Computed values

With DFT-PBEsol, we obtain for Sn2AlTi5 (space group I4/mcm) a ΔHf of -0.42 eV per atom. With PET-MAD-S 1.6 (machine-learned potential), we obtain for Sn4GeTe5 (space group R-3m) a ΔHf of -0.22 eV per atom. Calculations on In4Au4TeSe7 (space group Pm) with MACE-MPA-0+D3(BJ) (machine-learned potential) yield a ΔHf of -0.30 eV per atom. With r2SCAN+D3(BJ), we obtain for InSb5Te9 (space group P31m) a ΔHf of -0.17 eV per atom. Calculations on Ca3SeC3 (space group P-6m2) with DFT (LDA) (remark: doubtful: it includes the strain energy of another functional's geometry) yield a ΔHf of -0.56 eV per atom. Calculations on Y2Rh2Zn (space group Immm) with optB86b-vdW (remark: doubtful: it includes the strain energy of another functional's geometry) yield a ΔHf of -0.78 eV per atom. Calculations on SnGe5Se3S3 (space group Cm) with DFT-PBEsol yield a ΔHf of -0.29 eV per atom. Calculations on Pd2Bi (space group Cmc21) with DFT-HSE06 (remark: doubtful: it includes the strain energy of another functional's geometry) yield a ΔHf of -0.44 eV per atom. Calculations on In2AlTeSe2 (space group Cm) with rev-vdW-DF2 yield a ΔHf of -0.46 eV per atom. With MACE-MPA-0 (machine-learned potential), we obtain for GaCrV5Ta (space group Pmm2) a ΔHf of -0.07 eV per atom. Calculations on HgCd4S2Se3 (space group Cm) with DFT-PBEsol yield a ΔHf of -0.50 eV per atom. Calculations on Sn2Ti2ZrSe10 (space group C2/m) with PET-MAD-S 1.6 (machine-learned potential) (remark: doubtful: it includes the strain energy of another functional's geometry) yield a ΔHf of -0.97 eV per atom. With DFT-r2SCAN, we obtain for Al4Cu5 (space group I4/mmm) a ΔHf of -0.16 eV per atom. Calculations on ScLuLa2O6 (space group P3m1) with SOGGA (remark: doubtful: it includes the strain energy of another functional's geometry) yield a ΔHf of -3.40 eV per atom. With DFT-PBEsol, we obtain for Ti2IrGe2 (space group P4/mnc) a ΔHf of -0.70 eV per atom. With DFT-HSE06, we obtain for Fe8Si (space group I4/mmm) (remark: doubtful: it includes the strain energy of another functional's geometry) a ΔHf of 0.36 eV per atom. Calculations on Al3Cu2Rh (space group P-3m1) with PET-OMat-S (machine-learned potential) yield a ΔHf of -0.51 eV per atom. Calculations on VTiO4 (space group Pca2_1) with DFT-HSE06 (remark: doubtful: the cell's symmetry or starting geometry may have kept it from a lower structure) yield a ΔHf of -2.88 eV per atom. When TlF (Pbcm) is measured, the formation enthalpy is -324.7 kJ/mol (298 K). With MS1, we obtain for TlF (thallium fluoride) (space group Pmmn) (remark: doubtful: it includes the strain energy of another functional's geometry) a ΔHf of -1.64 eV per atom. With rVV10, we obtain for a 2D slab of Sn7CdO8 (space group Pmm2) (1 layer thick) a ΔHf of -1.24 eV per atom. Calculations on Zn6GeO8 (space group Fm-3m) with DFT-PBEsol yield a ΔHf of -1.48 eV per atom. Calculations on BeZnTe2 (space group Pmc21) with PET-MAD-S 1.6+D3(BJ) (machine-learned potential) yield a ΔHf of -0.50 eV per atom. With SevenNet-l3i5 (machine-learned potential), we obtain for ZnMg5Ge3O12 (space group P1) a ΔHf of -2.19 eV per atom. With optB86b-vdW, we obtain for LaScTiIr2 (space group I-4m2) (remark: doubtful: it includes the strain energy of another functional's geometry) a ΔHf of -0.79 eV per atom. Calculations on BaCuBiSe3 (space group P21/m) with N12 (remark: doubtful: it includes the strain energy of another functional's geometry) yield a ΔHf of -0.84 eV per atom. Calculations on Au3Rb2CsSbAs (space group R3m) with DFT-r2SCAN yield a ΔHf of -0.60 eV per atom. Calculations on MgYPdAu (space group F-43m) with DFT-HSE06 (remark: doubtful: it includes the strain energy of another functional's geometry) yield a ΔHf of -0.85 eV per atom. Calculations on GaIn2AlRb4As4O2 (space group P1) with SevenNet-l3i5 (machine-learned potential) yield a ΔHf of -0.83 eV per atom. With DFT (LDA), we obtain for ZnInAsSe (space group R3m) (remark: doubtful: it includes the strain energy of another functional's geometry) a ΔHf of -0.35 eV per atom. Calculations on a 2D slab of Sn3HfS5Se3 (space group Pm) (1 layer thick) with SCAN+rVV10 (remark: doubtful: it includes the strain energy of another functional's geometry) yield a ΔHf of -0.67 eV per atom. With DFT (LDA), we obtain for ordered Sn0.5Ge0.25Si0.25 (space group I2_12_12_1) (remark: doubtful: it includes the strain energy of another functional's geometry) a ΔHf of 0.09 eV per atom. Calculations on As5P3 (space group P1) with DFT-PBEsol (remark: doubtful: it includes the strain energy of another functional's geometry) yield a ΔHf of 0.08 eV per atom.